[drift-diffusion with capture rates from HSE06-corrected PBE levels and PBE couplings] tellurium in a 15-micron silicon layer with a doping density of 6×10^14 cm^-3: log10(J_dark) = -18.6 A/cm²